DFT results

Compound	Space group	Method	Result
MgAt2	I-42d	r2SCAN+SOC	atomic volume 46 Å³ per atom
W₂RhAg	P4/mmm	PBEsol+DMFT	highest long-lived on-site d-electron moment in the paramagnetic (PM) phase 0.122 Bohr magnetons; max. d-shell μ_inst 1.256 Bohr magnetons; mass enhancement factor 1.063
CaPd2GeSi	I4mm	MACE-MPA-0 (machine-learned potential)	atomic volume 18 Å³ per atom
LaPdGe2Si	I4mm	GGA-PBEsol	calculated VBM–CBM gap 0.0 eV